Calculated properties

When Cr3Ge [Pm-3n] (-3% biaxial strain in the (001) plane, other dimensions held) is calculated with PBEsol, the average DOS within approximately ±0.2 eV of the Fermi level is 0.689 states/eV per atom, the ΔE vs. the undeformed cell is 43.83 meV/atom and the half-trace of the in-plane stress tensor (compression negative) is -21.85 GPa.
When TiNiAl4 [Amm2] is calculated with PBEsol+DMFT, the max. long-lived d moment (PM state) is 0.164 μB, the highest instantaneous on-site magnetic moment of the d electrons is 1.653 μB and the quasi-particle mass in units of the bare band mass is 1.153.
When CdHg5S2Se4 [P1] (+0.5% biaxial strain in the (001) plane) is calculated with r2SCAN+D3(BJ), the cell volume per atom is 27.9 Å³ per atom.
We ran PBEsol on ZrTiCu2Si4 [P4mm] and found that its E_form is -0.57 eV atom⁻¹.